tetragonal BaSrTi$_2$O$_6$(100) [perovskite (110)] on a cubic GaAs(110) substrate | r2SCAN+rVV10 | work of separation W$_{sep}$ 1.14 J/m2 | shortest interatomic distance across the interface 1.96 Å | interface dipole Δ -1.76 eV
orthorhombic AlGaN$_2$(010) [wurtzite (10-10)] on a cuprite Cu$_2$O(111) substrate | r2SCAN+rVV10 | work of separation W$_{sep}$ 2.38 J/m2 | shortest interatomic distance across the interface 1.89 Å | interface dipole Δ 0.0264 eV
I4/mmm In(110) on Pm-3m Ba3SnO(100) | r2SCAN+rVV10 | work of separation W$_{sep}$ 1.34 J/m2 | shortest interatomic distance across the interface 3.64 Å | work function difference (film minus the substrate) 1.49 eV
hexagonal Hf$_2$S(10$\bar{1}$0) on a cubic TaC(100) substrate | r2SCAN+rVV10 | work of separation W$_{sep}$ 1.99 J/m2 | shortest interatomic distance across the interface 2.21 Å | work function difference (film minus the substrate) 0.550 eV
trigonal AgScSe$_2$(10$\bar{1}$2) on a rhombohedral ScBO$_3$(10$\bar{1}$4) substrate | r2SCAN+rVV10 | work of separation W$_{sep}$ 1.11 J/m2 | shortest interatomic distance across the interface 2.10 Å | interface dipole Δ 0.471 eV
tetragonal SnO(001) on a tetragonal Cu$_2$S(101) substrate | r2SCAN+rVV10 | work of separation W$_{sep}$ 0.532 J/m2 | shortest interatomic distance across the interface 2.50 Å | interface dipole Δ -1.22 eV
I-42d CuInTe2(001) on P4mm BaTiO3(100) | r2SCAN+rVV10 | work of separation W$_{sep}$ 0.351 J/m2 | shortest interatomic distance across the interface 2.14 Å | interface dipole Δ 2.72 eV
P-3m1 Rb2PtC2(10-10) on Fm-3m SrO(100) | r2SCAN+rVV10 | work of separation W$_{sep}$ 0.286 J/m2 | shortest interatomic distance across the interface 2.90 Å | interface dipole Δ -0.535 eV
P-3m1 MgI2(0001) on I41/a BaMoO4(101), fit 2 | r2SCAN+rVV10 | work of separation W$_{sep}$ 0.227 J/m2 | shortest interatomic distance across the interface 3.36 Å | interface dipole Δ 0.229 eV
orthorhombic Nb$_2$C(100) on a rhombohedral Sb(01$\bar{1}$5) substrate | r2SCAN+rVV10 | work of separation W$_{sep}$ 2.29 J/m2 | shortest interatomic distance across the interface 2.22 Å | work function difference (film minus the substrate) -0.953 eV
Ibam Ba2ZnAs2(110) on R-3m RbLaO2(0001) | r2SCAN+rVV10 | work of separation W$_{sep}$ 0.767 J/m2 | shortest interatomic distance across the interface 2.55 Å | interface dipole Δ 2.60 eV
I41/amd TiO2(101) on P212121 BaGeO3(001) | r2SCAN+rVV10 | work of separation W$_{sep}$ 0.785 J/m2 | shortest interatomic distance across the interface 1.91 Å | interface dipole Δ 1.85 eV